PBEsol predicts that the (11-20) surface of Si5CGe4 in R3m (7.5 Å film) has a near-Fermi-level density of states (DOS, window half-width ≈ 0.2 eV) of 0.263 states/eV per atom. LDA gives the (11-20) face of CoFe in R-3m (7.6-Å-thick slab) a magnetic moment per atom of 2.1 μB/atom. PBE+D3(BJ) gives Sb at the Se position (SbSe) (next to 2 Nb and 1 W) in NbW2MoSe8 in Pmm2 (x_Sb = 12.5%) (remark: doubtful: the average over energy may be far from the value at the Fermi level itself, and can even change the other way) a near-Fermi-level density of states (DOS, window half-width ≈ 0.4 eV) of 0.289 states/eV per atom. PBE gives Cd3ZnTeSe3 in R3m a calculated bandgap of 0.5 eV. HSE06+D3(BJ) predicts that ScInAl2O6 in R3 has a calculated largest Eg near the Fermi energy of 5.053 eV and a calculated gap between the highest occupied and lowest unoccupied levels of 5.053 eV. PBEsol predicts that a neutral vacant Y site (VY) in Y2Sc2InN5 in C2/m (30-atom cell, chemical potentials of the pure elements) has a formation energy of 8.9 eV. r²SCAN gives the (110) face of antifluorite Li2Se (4.3-Å-thick slab) an electron affinity (EA) of 1.7 eV. PBE0@PBE gives the (11-20) face of GaAlSb2 in P3m1 (11.0-Å-thick slab) a calculated smallest valence-to-conduction band gap at the same k-point of 2.160 eV. vdW-DF-C09 gives a neutral vacant Zn site (VZn) in ZnCdSe2 in R3m (28-atom cell, chemical potentials of the pure elements) (remark: doubtful: it includes the strain energy of another functional's geometry) a formation energy of 3.0 eV. WC gives the (110) surface of FeNiZnSn in P4mm (8.6 Å film) (remark: doubtful: it includes the strain energy of another functional's geometry) a surface formation energy of 1.1 J/m^2. PBEsol predicts that a thin (001)-oriented layer of RhCo (~8 Å thick ({10-11} of the parent hexagonal lattice), outermost Co replaced by Ni) has a magnetic moment per atom of 0.9 μB/atom. PBEsol gives AlInGa2Zn2O8 in Pm a volumetric mass density of 5.841 g/cm3, an average nearest-neighbor distance of 1.940 angstrom, a lattice parameter a of 5.602 angstrom, a unit cell dimension b of 3.209 angstrom, a unit-cell parameter c of 8.733 angstrom and a lattice parameter β (conventional cell) of 102.0 deg.